First-principles data

1. TaC (space group Fm-3m, cubic), vanadium interstitial defect: r2SCAN (remark: not checked against measurements) dissolution energy of V, referenced to bulk V 7.68 eV
2. HfB2 (space group P6/mmm, hexagonal), vanadium interstitial defect: optB86b-vdW on r2SCAN geometries (remark: not checked against measurements; may not be converged with the cell's size; it pushes an atom of B off its site) dissolution energy of V, referenced to bulk V 10.76 eV
3. Pd2Si (space group P-62m, hexagonal), Cu atom occupying a Si lattice site, the lowest of the inequivalent sites, rich limits set by the pure elements or spontaneous vacancies, ignoring other compounds: RPBE on r2SCAN geometries (remark: not checked against measurements) Cu impurity formation energy in the Pd-rich limit, referenced to bulk Cu -0.55 eV, Cu impurity formation energy in the Si-rich limit, referenced to bulk Cu 1.43 eV
4. Ni3Al (space group Pm-3m, cubic), sulfur trapped by the nickel vacancy, S next to 8 Ni and 4 Al, including the vacancy's formation, S taken from H2S with release of H2, removed Ni referred to the pure element: r2SCAN (remark: not checked against measurements; run without spin, though r2SCAN would give the crystal moments) energy of solution ΔE_sol (ZPE not included) 0.55 eV, dissolution energy including zero-point vibrational energy 0.44 eV
5. Ni3Si (space group Pm-3m, cubic), Co atom occupying a Ni lattice site, rich limits set by the pure elements or spontaneous vacancies, ignoring other compounds: r2SCAN (remark: not checked against measurements) Co impurity formation energy in the Ni-rich limit, referenced to bulk Co 0.39 eV, Co impurity formation energy in the Si-rich limit, referenced to bulk Co -0.19 eV
6. Ta4N3 (space group I4/mmm, tetragonal), Li atom occupying a Ta lattice site, vacancy-ordered rock-salt structure, the lowest of the inequivalent sites: r2SCAN (remark: not checked against measurements; the ideal crystal is unstable in this method) Li impurity formation energy, referenced to bulk Li and bulk Ta -0.72 eV
7. TiAlN2 (space group I41/amd, tetragonal), vanadium atom occupying a Ti lattice site, an ordered alloy: RPBE on r2SCAN geometries (remark: not checked against measurements) V impurity formation energy, referenced to bulk V and bulk Ti 1.16 eV
8. MoC (space group P-6m2, hexagonal), Rh atom occupying a Mo lattice site: RPBE on r2SCAN geometries (remark: not checked against measurements) Rh impurity formation energy, referenced to bulk Rh and bulk Mo 1.74 eV
9. TaB2 (space group P6/mmm, hexagonal), Sn interstitial defect: r2SCAN (remark: not checked against measurements; the ideal crystal is unstable in this method; it pushes an atom of B off its site) dissolution energy of Sn, referenced to bulk Sn 13.52 eV
10. NbB2 (space group P6/mmm), interstitial Ti: PBEsol on r2SCAN geometries (remark: not checked against measurements; it pushes an atom of B off its site) dissolution energy of Ti, referenced to bulk Ti 9.42 eV
11. RhSi (space group Pnma, orthorhombic), Zr atom occupying a Rh lattice site, rich limits set by the pure elements or spontaneous vacancies, ignoring other compounds: RPBE on r2SCAN geometries (remark: not checked against measurements; may not be converged with the cell's size) Zr impurity formation energy in the Rh-rich limit, referenced to bulk Zr 1.54 eV, Zr impurity formation energy in the Si-rich limit, referenced to bulk Zr -0.04 eV
12. La interstitial in a-SrTiO3, charge +3, Fermi level at mid-gap, mean over cells' lowest sites: HSE06 on r2SCAN geometries (remark: not checked against measurements; a learned potential made the glass) solution energy relative to a free La atom -9.58 eV
13. borosilicate glass with four B to 15 Si (modelled as Si30B8O72), one CO2 molecule, at one cell's lowest site, centred 2.67 Å from the nearest atom of the undisturbed glass, closest contact O to B 2.75 Å: rev-vdW-DF2 on r2SCAN+rVV10 geometries (remark: not checked against measurements; the glass is a bond-switching model; a lower site may be missing) dissolution energy (referenced to the free gas, negative if favorable) -0.34 eV
14. CoSi (space group P213), P trapped at a vacancy of Co, P next to 6 Co and 4 Si, one Si atom moved from its own site to a site of Co, including the vacancy's formation, P taken from PH3 with release of H2, removed Co referred to the pure element: RPBE on rescaled r2SCAN geometries (remark: not checked against measurements) energy of solution ΔE_sol (ZPE not included) 3.70 eV, ZPE-corrected solution energy (ZPE from r2SCAN) 3.53 eV
15. NiSi2 (space group Fm-3m, cubic), Y atom occupying a Ni lattice site, rich limits set by the pure elements or spontaneous vacancies, ignoring other compounds: optB86b-vdW on r2SCAN geometries (remark: not checked against measurements) Y impurity formation energy in the Ni-rich limit, referenced to bulk Y 4.14 eV, Y impurity formation energy in the Si-rich limit, referenced to bulk Y 3.16 eV
16. an extra Mo atom in densified amorphous SiO2, charge 0, mean over cells' lowest sites: HSE06 on r2SCAN geometries (remark: not checked against measurements; the glass is a bond-switching model) solution energy relative to a free Mo atom -0.71 eV